First-principles data

1. hexagonal BaMoSe3 (space group P6_3/mmc, no. 194): LAK spin polarization ratio near the Fermi energy 71.39 %, largest local magnetic moment (spin contribution) 1.539 Bohr magnetons
2. tetragonal Cd4Fe5Mn (space group P4/mmm, no. 123): PBEsol spin polarization ratio near the Fermi energy -19.08 %, largest local magnetic moment (spin contribution) 2.569 Bohr magnetons, M_orb for the most magnetic atomic species 0.070 Bohr magnetons
3. hexagonal ordered Co3Al0.5Ga0.5Si2 (space group P6/mmm, no. 191): PBEsol (remark: doubtful) spin polarization ratio near the Fermi energy -19.03 %
4. Ce2PtRh5B2 (space group I4/mmm): PBEsol spin polarization ratio near the Fermi energy 83.50 %, largest local magnetic moment (spin contribution) 0.464 Bohr magnetons
5. tetragonal La2MnNi3Si4 (space group P-4m2, no. 115), using the La2Ni3MnGe4 cell parameters: LDA (remark: doubtful) spin polarization ratio near the Fermi energy 17.94 %
6. hexagonal Pt3V (space group P6_3/mmc, no. 194): PBEsol spin polarization ratio near the Fermi energy 0.79 %
7. VNiCl4I2 (space group C2/m): r²SCAN+rVV10 spin polarization ratio near the Fermi energy 99.99 %, largest local magnetic moment (spin contribution) 1.595 Bohr magnetons
8. orthorhombic MoNbO8Ti2 (space group C222, no. 21): r2SCAN spin polarization ratio near the Fermi energy 78.32 %, largest local magnetic moment (spin contribution) 2.188 Bohr magnetons
9. tetragonal Br2Cl4CsIrRb (space group I-4m2, no. 119), (001)-plane biaxial strain: +3.6%: PBEsol spin polarization ratio near the Fermi energy -61.85 %, largest local magnetic moment (spin contribution) 0.516 Bohr magnetons, strain energy 3.668 meV per atom, avg. in-plane stress (+ = tension) 0.529 GPa
10. rhombohedral BaCuF6 (space group R-3m, no. 166): PBEsol spin polarization ratio near the Fermi energy 98.85 %
11. hexagonal FePdS2 (space group P-6m2, no. 187), under 8 GPa: HSE06 (remark: doubtful) spin polarization ratio near the Fermi energy 57.04 %, largest local magnetic moment (spin contribution) 2.904 Bohr magnetons
12. Sr3FeNb2O9 (space group P-3m1): r2SCAN spin polarization ratio near the Fermi energy -95.96 %, largest local magnetic moment (spin contribution) 3.779 Bohr magnetons